- ScSi (space group Cmcm), interstitial N: RPBE (remark: not checked against measurements) defect formation energy relative to the lowest-energy N site at the Sc-rich limit where a native defect becomes spontaneous 0.92 eV, defect formation energy relative to the lowest-energy N site at the Si-rich limit where a native defect becomes spontaneous 0.00 eV, relative formation energy of N (most stable site = 0) at chemical potentials midway between the two limits 0.00 eV
- bare (111)-oriented copper surface, Ge atom (in GeH3; bonded to 3 H, and to 3 Cu of the surface) of reacted GeH4 (split into GeH3 (on Cu) and H (on Cu)), surface concentration Γ = 1.14 nm⁻²: RPBE ΔSCF on r2SCAN+rVV10 geometries (remark: its lab check passed, but had no case like this; a 3p hole stands in for the 3d one; other products may be lower) Ge 3d5/2 BE (vs. EF, one-point calibration to experiment) 29.39 eV
- H interstitial near the m-HfO2(001)/a-SiO2 interface, 1.5 Å into the amorphous SiO2 from interface 1, bonded to 1 O at charge +1, bonded to 1 Hf + 1 Si at charge -1, Fermi level at the VBM of monoclinic HfO2, against H2 molecules: HISS (remark: one site in one model; the H stays a proton, with its electrons on the stack's own atoms; not checked against measurements) E_f (q = 0) 1.83 eV
- inward diffusion of O at the Ru/Si-terminated CsCl-type RuSi(110) surface, 1.4 O/nm², most stable site at depth ≤ 2.15 Å → most stable site at 2.15–4.3 Å depth: RPBE + harmonic transition-state theory on rescaled rev-vdW-DF2 geometries and vibrations (remark: not checked against measurements) log₁₀ rate constant (s⁻¹) at 200 °C 4.8, log₁₀ rate constant (s⁻¹) at 300 °C 6.2, log₁₀ rate constant (s⁻¹) at 400 °C 7.2
- non-crystalline InGaZnO4, Zn atom (bonded to 4 O at 1.94 to 2.07 Å), quenched structure 8, no defects: HSE06 on r2SCAN geometries (remark: such values missed their lab check; a learned potential made the glass) ⁶⁷Zn quadrupole coupling constant (C_Q) 25.1 MHz
- the Σ5 (210)[001] symmetric tilt grain boundary in fcc Al: r2SCAN + Landauer transport (remark: this method missed its lab check) area-normalized resistance 0.436 fΩ m², average electron reflection coefficient 38.1 %, conductance per area from the Landauer formula 0.8745 ×10¹⁵ S/m²
- Ni(111) + 6.4 Cl/nm² (adsorbed on the bare surface), reaction HCl(g) → Cl(surface) + 1/2 H2(g), A = 0.62 nm² per surface cell: rev-vdW-DF2//r2SCAN+rVV10 (remark: r2SCAN+rVV10 missed its lab check; its electronic state is in doubt) integral reaction energy at this coverage, averaged from zero coverage -1.32 eV
- SiH2I2 on Co/Si-terminated CoSi(100): optB88-vdW//rev-vdW-DF2 (remark: the same calculation in rev-vdW-DF2 missed its lab check; an adsorbate has partly split; some starts fell apart, so it may be short-lived) energy of adsorption (negative = exothermic) -2.39 eV, energy of formation from HI(g), SiH4(g) and H2(g) -3.76 eV
- cubic RuAl (space group Pm-3m), Mo substituting for Ru (MoRu): LAK + defect scattering theory (remark: not checked against measurements) dilute-limit defect resistivity per at.% 5.62 μΩ cm per at.%
- the aqueous cleavage of the Si-O bond of Si(OH)3-OAl(OH)2(H2O) (a cluster model of a silicate of Al) by water, 3 further explicit waters, in pure water, associative path: LC-ωPBE-D3(BJ)/SMD//B3LYP-D4 (remark: this method missed its lab check; the metal has fewer neighbors than in many solids, so may react far more easily than its film; the metal may hold too few waters; forms with a further bridge, which can be much lower, were left out) overall free-energy barrier ΔG‡ (25 °C, largest climb from the reactants or any earlier minimum) 79.1 kJ mol⁻¹, per-bond log10 TST rate (rate in s⁻¹) in water alone at T = 25 °C -1.1
- beta-Si3N4 (0001) surface bearing 6.0 NH2 and 6.0 NH per nm², etch step (*N)2(*NH)Si(NH2) + HF(g) + NH3(g) → (*N)2(*NH)SiF + NH3(g) + NH3(g) (HF replacing NH2, with NH3 as the proton's relay), A = 1.50 nm² per surface cell: r2SCAN+rVV10 r(Si–F) for the newly formed bond, product 1.61 Å
- gas-phase dissociative ionization e⁻ + MoCl2(PMe3) → MoCl2 + PMe3⁺ + 2 e⁻: r2SCAN-D4//ωB97X-D3(BJ) (remark: not checked against measurements) thermochemical threshold at 0 K 9.31 eV
- bare C54-TiSi2(001), surface Si atom (bonded to H, 2 Si and 4 Ti; 0.1 Å above the adsorbate-free surface's top heavy atom) beside reacted SiH2(NHtBu)2 (split into C8H21N2Si (on Si and Ti) and H (on Si)), coverage 0.64 per nm²: PBEsol ΔSCF on r2SCAN+rVV10 geometries (remark: its lab check passed, but had no case like this; the thin slab distorts; the surface is metastable, as it has a lower form; other products may be lower) Si 2p3/2 BE (vs. EF, one-point calibration to experiment) 99.45 eV, Si 2p3/2 relative binding energy (substrate line set to zero) 0.30 eV
- antipolar Pbca polymorph of Hf0.5Zr0.5O2 co-substituted with aluminum (12.5% of metal sites) and silicon (6.25% of metal sites) and compensated by oxygen vacancies (3.12% of oxygen sites), unstressed, disorder represented by a single Hf13Zr13Al4Si2O62 quasirandom cell: r2SCAN+rVV10 (remark: not checked against measurements; the polar phase is strongly distorted) energy difference from the polar Pca2_1 phase, E − E(Pca2_1) -19.9 meV per formula unit
- zinc-blende SiGe (space group F-43m), C on Si's site next to interstitial H, an ordered alloy, charge 0, spin 1/2, about C3v symmetry, nucleus: Ge with 4 Si at 2.39 to 2.40 Å, 3.65 Å from the atom with the most spin, mean of 3 alike: r2SCAN on HSE06 geometries site spin magnetisation (Voronoi-cell integration) 0.030 electrons
- gas-phase dissociation MoCl4(NCMe)2 → MoCl3(NCMe)2 + Cl, NCMe: acetonitrile: r2SCAN-D4//ωB97X-D3(BJ) (remark: not checked against measurements) bond cleavage energy at 0 K 3.08 eV
- Mo(HI)NI3 on Mo/N-terminated β-Mo2N(001): rev-vdW-DF2 (remark: a bond is so stretched that an adsorbate may be little more than its pieces; close to its periodic image, so may depend on the cell's size; some starts fell apart, so it may be short-lived) shortest Mo-N distance (adsorbate Mo, surface N) 2.19 Å, shortest Mo(adsorbate)–Mo(surface) bond length 2.68 Å, shortest I-Mo distance (adsorbate I, surface Mo) 2.86 Å, shortest N-Mo distance (adsorbate N, surface Mo) 2.02 Å, longest molybdenum-iodine bond length in the adsorbate 2.91 Å, intra-adsorbate I–H bond length 1.65 Å
- the gas-phase dissociative electron attachment e⁻ + HfCl3Br → HfCl2Br + Cl⁻: B2GP-PLYP-D3(BJ)//ωB97X-D3(BJ) (remark: not checked against measurements) thermochemical threshold at 0 K 1.75 eV
- amorphous SiO2 surface with an OH density of 4.1 nm⁻², reaction O-H* + HfCp(NMe2)3 → O-Hf(C5H5)(NMe2)2* + HNMe2 (HfCp(NMe2)3 = (cyclopentadienyl)tris(dimethylamido)hafnium) at a full inhibitor layer of butanoic acid (bound by nPrCOOH + OH* → C4H7O2* + H2O; 3.4 per nm²), less one molecule per cell,, slab cell with a surface area of 1.45 nm²: rev-vdW-DF2//r2SCAN+rVV10 (remark: not checked against measurements; one patch of a glass that a learned potential made; the separated products may be too high; the slab has a lower form) overall reaction energy, separated reactants to separated products -1.54 eV
- monoclinic ZrO2 (space group P21/c), Te on O's site, on the O site with 4 Zr neighbours at a mean 2.21 Å, net spin 1 μB at charge +3 and 0 μB at charge +2, in a metastable form at charge +2: HSE06 hybrid DFT (remark: it has rearranged away from the named sites; one charge is never the lowest (negative U); from an extrapolated curve; such barriers missed their lab check, and real ones can be far lower) classical thermal barrier for electron capture from the 1D configuration-coordinate model, starting charge state +3 0.52 eV
- monoclinic HfO2, Hf self-interstitial (Hf(i)), total magnetic moment 1 μB for q = +1 and 0 μB for q = 0, metastable configuration at q = 0: r2SCAN meta-GGA (remark: such values missed their lab check) reorganisation energy λ for q = +1, starting at the q = 0 equilibrium geometry 0.77 eV, reorganisation energy λ for q = 0, starting at the q = +1 equilibrium geometry 0.70 eV
- the reaction CCHC* → CHC* + C* on Ru(0001) precovered with 3.9 CO per nm², 1.02 nm² cell: harmonic transition-state theory on r2SCAN+rVV10//rev-vdW-DF2 (remark: the same calculation in rev-vdW-DF2 missed its lab check on clean surfaces' barriers) log10 k_fwd (s⁻¹) at 200 °C 3.5, log10 k_fwd (s⁻¹) at 300 °C 5.2, log10 k_fwd (s⁻¹) at 400 °C 6.5, log10 of the reverse rate constant in s⁻¹ at 300 °C, per site at unit coverages 1.9
- rutile (001) TiO2/GeO2 SL, 3 and 1 cation planes in turn, stress-free, space group Amm2, the ideal rutile cell's axes a ≤ b, single domain at 0 K and fixed strain: DFT-LDA (remark: the same calculation in r2SCAN+rVV10 missed its lab check; the cell is polar, so this may be a frozen ferroelectric's response; undoped rutile TiO2 comes out much too soft) average static dielectric constant 73.1, ε⊥(ω = 0) normal to the layers 105, static κ along the a axis 57.2, static εr along b 57.2, static εr along c 105
- diamond-cubic Ge, Y substitutional (YGe), net magnetization 0 μB (q = +1), 1 μB (q = 0): HISS (remark: it has rearranged away from the named sites; one charge is never the lowest (negative U)) generalized coordinate change ΔQ, charge states +1/0 1.63 amu^½ Å, largest shift in atomic position between the relaxed +1 and 0 charge states 0.12 Å
- gaseous Si(CH2tBu)(OMe)3, name: trimethoxy(neopentyl)silane: ωB97X-D3(BJ) distance from the silicon centre to a ligand carbon atom 1.859 Å, minimum center–ligand bond length r(Si–O) 1.636 Å, maximum Si–O distance (central atom to ligand) 1.648 Å, minimum C-Si-O angle 108 °, maximum C-Si-O angle 116 °, smallest oxygen–silicon–oxygen angle 105 °
- H-terminated Si(110) (one H per surface Si atom), etch step (*Si)(*SiH)2SiH + H2(g) → (*SiH)2SiH2 + *SiH (H2 breaking the Si-Si back bond), 1.25 nm² slab model: rev-vdW-DF2//r2SCAN+rVV10 (remark: not checked against measurements) energy change on adsorption of the intact reactant (negative if bound) -0.04 eV, reaction energy from separated reactants to product 0.43 eV
- non-crystalline In–Ga–Zn oxide with [In]:[Ga]:[Zn] = 1:3:2, O atom (bonded to 1 In, 1 Ga and 1 Zn; 2.56 Å from the defect) at an O vacancy holding one H (charge -1; as H on metal; the missing O was bonded to 1 In and 3 Ga; nearest metals Ga at 1.8 Å, Ga at 2.2 Å, In at 2.2 Å, Ga at 2.4 Å and Ga at 3.0 Å): r2SCAN meta-GGA (remark: not checked against measurements; a learned potential made the glass; metals trap two of the electrons, and in HSE06 such forms are almost never as stable as charge +1; includes a lasting rearrangement of the glass; without the cell's charged background, about 0.2 eV higher per unit of positive charge; with the core hole its sign may differ) O 1s XPS binding energy shift (initial-state approximation) referenced to the mean of all O sites in the defect-free film -0.21 eV, initial-state chemical shift of the O 1s XPS binding energy from the same atom's defect-free value 0.05 eV
- amorphous TiO2 surface with an OH density of 4.1 nm⁻², reaction C2H3O2* + H2 → AcOH + H* at a full inhibitor layer of acetic acid (bound by AcOH + OH* → C2H3O2* + H2O; 4.1 per nm²), slab cell with a surface area of 1.46 nm²: r2SCAN+rVV10 (remark: one patch of a glass that a learned potential made) dTS(H–O) of the bond formed in the reaction 1.28 Å, dTS(H–Ti) of the bond formed in the reaction 2.94 Å, H-H separation in the transition state, bond broken in the reaction 0.94 Å, smallest of the 3 scissile oxygen–titanium bond distances at the transition state 2.08 Å, longest oxygen–titanium distance in the transition state among the 3 such bonds broken in the reaction 4.52 Å, lower bound on the magnitude of the imaginary vibrational frequency at the transition state 337 cm⁻¹
- TiN(111), with a full layer of O in the places of the next N, and H on one O in three, reaction O-H* + SiMe3(NMe2) → O-SiMe3* + HNMe2 (first ligand exchange), lateral cell area of 0.93 nm²: r2SCAN+rVV10 zero-point correction to E_ads before reaction -0.04 eV, zero-point vibrational energy (ZPVE) correction to the reaction energy between separated reactants and separated products 0.03 eV
- reaction SiH(SiH3)2(g) + e⁻ → SiH3SiH(g) + SiH3⁻(g): ωB97M-V//ωB97X-D3(BJ) (remark: not checked against measurements) thermochemical threshold at 0 K 1.01 eV
- non-crystalline In–Ga–Zn oxide with [In]:[Ga]:[Zn] = 3:1:2, Zn atom (bonded to 4 O at 1.94 to 2.00 Å) (the higher in coupling of 2 such), quenched structure 2, no defects: LAK on r2SCAN geometries (remark: such values missed their lab check; a learned potential made the glass) ⁶⁷Zn quadrupole coupling constant (C_Q) 30.8 MHz
- tetragonal MoSi2 (space group I4/mmm), substitutional Se on the Si site at a stacking fault on the (110) plane, R = 1/4[1-11]: r2SCAN meta-GGA selenium Bader net charge at the nearest site to the fault plane -0.69 e, shortest interatomic distance from Se at the site adjacent to the fault plane (closest site) 2.557 Å, Bader charge on Se in the bulk-like region far from the fault -0.66 e, nearest-neighbor distance of Se far from the fault 2.598 Å, relaxation volume at a bulk-like site far from the fault plane 4.5 Å3